First-principles data

| Compound | Space group | Case | Method | Mean atomic volume [Å3/atom] |
|---|---|---|---|---|
| Sb$_8$S$_9$ | R$\bar{3}$m | -0.8% axial strain in the [1$\bar{1}$00] direction | SevenNet-l3i5+D3(BJ) (machine-learned potential) | 23.9 |
| BiIn$_4$ | P$\bar{3}$m1 | - | PET-MAD-S 1.6 (machine-learned potential) | 27.6 |